GaYN2 (R-3m) was studied in PET-MAD-S 1.6 (machine-learned potential), where its shear modulus (VRH average) equals 60.11 GPa, its aggregate Young's modulus Y (VRH) equals 162.7 GPa, its elastic stiffness coefficient c11 equals 327.2 GPa, its elastic stiffness coefficient c12 equals 138.6 GPa, its elastic stiffness coefficient c13 equals 94.20 GPa and its elastic stiffness coefficient c33 equals 351.1 GPa.

V6CN5 (P2/m) was studied in PET-MAD-S 1.6 (machine-learned potential), where its shear modulus (VRH average) equals 123.7 GPa, its aggregate Young's modulus Y (VRH) equals 322.8 GPa, its Poisson's ratio (Hill) equals 0.305, its longitudinal sound speed in the polycrystalline material equals 8.448 km/s, its transverse acoustic velocity vT in polycrystalline form equals 4.473 km/s and its θD from elastic constants equals 724.2 K.

Sn2MgCd3O8 (Pm) was studied in SevenNet-l3i5 (machine-learned potential), where its shear modulus (VRH average) equals 44.66 GPa and its aggregate Young's modulus Y (VRH) equals 120.7 GPa.

In the lab, Lu2O3 (Ia-3) shows a Young's modulus of 204 GPa. In the lab, Lu2O3 (Mn2O3 type, Ia-3) shows a shear modulus of 69.31 GPa (polycrystal, 293 K, 96% dense, resonance). hexagonal Lu2O3 was studied in DFT-PBE, where its shear modulus (VRH average) equals 43.63 GPa, its aggregate Young's modulus Y (VRH) equals 119.7 GPa, its elastic stiffness coefficient c11 equals 267.5 GPa, its elastic stiffness coefficient c12 equals 150.8 GPa, its elastic stiffness coefficient c13 equals 102.3 GPa and its elastic stiffness coefficient c33 equals 193.1 GPa.

Within MACE-MPA-0 (machine-learned potential), CoIrLu2C2 (Pmmm) is found to have a shear modulus (VRH average) of 73.93 GPa and an aggregate Young's modulus Y (VRH) of 191.9 GPa.

monoclinic InSe (C2/m) was studied in PBE+D3(BJ), where its shear modulus (VRH average) equals 18.24 GPa, its aggregate Young's modulus Y (VRH) equals 46.12 GPa and its Poisson's ratio (Hill) equals 0.264.

Ca2MnCoO6 (P4/mmm) was studied in PET-OMat-S (machine-learned potential), where its shear modulus (VRH average) equals 68.44 GPa, its aggregate Young's modulus Y (VRH) equals 174.6 GPa, its elastic stiffness coefficient c11 equals 209.8 GPa, its elastic stiffness coefficient c12 equals 96.48 GPa, its elastic stiffness coefficient c13 equals 94.03 GPa and its elastic stiffness coefficient c33 equals 182.7 GPa.

Within PET-OMat-S (machine-learned potential), ordered Sn0.25Ge0.75Se (Cmmm) is found to have a shear modulus (VRH average) of 30.54 GPa, an aggregate Young's modulus Y (VRH) of 77.18 GPa, a Poisson's ratio (Hill) of 0.264, a longitudinal sound speed in the polycrystalline material of 4.103 km/s, a transverse acoustic velocity vT in polycrystalline form of 2.325 km/s and a θD from elastic constants of 267.0 K.

Within PET-OMat-S (machine-learned potential), SnTiCo (P63/mmc) is found to have a shear modulus (VRH average) of 39.97 GPa, an aggregate Young's modulus Y (VRH) of 108.8 GPa, a Poisson's ratio (Hill) of 0.361, a longitudinal sound speed in the polycrystalline material of 4.803 km/s, a transverse acoustic velocity vT in polycrystalline form of 2.242 km/s and a θD from elastic constants of 300.2 K.

ordered GaP0.5As0.5 (P-4m2) was studied in PBE+D4, where its shear modulus (VRH average) equals 47.86 GPa, its aggregate Young's modulus Y (VRH) equals 119.1 GPa, its elastic stiffness coefficient c11 equals 150.9 GPa, its elastic stiffness coefficient c12 equals 26.71 GPa and its elastic stiffness coefficient c13 equals 55.75 GPa.

Within PET-OMat-S (machine-learned potential), Ni3Ru7 (Amm2) is found to have a shear modulus (VRH average) of 127.6 GPa, an aggregate Young's modulus Y (VRH) of 329.3 GPa, a Poisson's ratio (Hill) of 0.290, a longitudinal sound speed in the polycrystalline material of 6.182 km/s, a transverse acoustic velocity vT in polycrystalline form of 3.359 km/s and a θD from elastic constants of 474.8 K.

Cu7NaO4 (C2/m) was studied in DFT-PBEsol, where its shear modulus (VRH average) equals 4.49 GPa, its aggregate Young's modulus Y (VRH) equals 13.26 GPa, its Poisson's ratio (Hill) equals 0.477, its longitudinal sound speed in the polycrystalline material equals 4.334 km/s and its transverse acoustic velocity vT in polycrystalline form equals 0.901 km/s.

Within r²SCAN+D3(BJ), Zr2Lu2O7 pyrochlore is found to have a shear modulus (VRH average) of 97.59 GPa, an aggregate Young's modulus Y (VRH) of 249.1 GPa, an elastic stiffness coefficient c11 of 336.1 GPa, an elastic stiffness coefficient c12 of 110.0 GPa and an elastic stiffness coefficient c44 of 88.46 GPa.

Within GFN1-xTB (tight binding), CSi3 (Cmcm) is found to have a shear modulus (VRH average) of 68.92 GPa, an aggregate Young's modulus Y (VRH) of 175.8 GPa, a Poisson's ratio (Hill) of 0.276, a calculated Vickers hardness (empirical relation) of 10.41 GPa, a longitudinal sound speed in the polycrystalline material of 9.474 km/s and a transverse acoustic velocity vT in polycrystalline form of 5.274 km/s.

IrPtCo2Si4 (Pm) was studied in PET-OMat-S (machine-learned potential), where its shear modulus (VRH average) equals 85.18 GPa and its aggregate Young's modulus Y (VRH) equals 221.9 GPa.

Zn2Mg5O7 (I4/mmm) was studied in rigid-ion Morse (force field), where its shear modulus (VRH average) equals 103.9 GPa, its aggregate Young's modulus Y (VRH) equals 259.8 GPa, its elastic stiffness coefficient c11 equals 314.8 GPa, its elastic stiffness coefficient c12 equals 94.92 GPa, its elastic stiffness coefficient c13 equals 110.0 GPa and its elastic stiffness coefficient c33 equals 302.8 GPa.